First-principles data

| formula | theory | remark | thermochemical threshold energy at 0 K [eV] |
|---|---|---|---|
| dissociative electron attachment to gas-phase RuHF yielding F⁻ and RuH | CCSD(T)//ωB97X-D3(BJ) | not checked against measurements; a ground state's spin is unsure | 1.15 |
| dissociative electron attachment to gas-phase AlCl₂(AsH₃) yielding Cl⁻ and AlCl(AsH₃) | B2GP-PLYP-D3(BJ)//ωB97X-D3(BJ) | not checked against measurements | -0.19 |
| gas-phase dissociative electron attachment e⁻ + SnMe3(NMe2) → SnMe3⁻ + NMe2 | PBE0-D3(BJ)//ωB97X-D3(BJ) | not checked against measurements | 1.09 |
| dissociative electron attachment to gas-phase GaHBr₂ yielding H⁻ and GaBr₂ | r2SCAN-D4//ωB97X-D3(BJ) | not checked against measurements | 2.38 |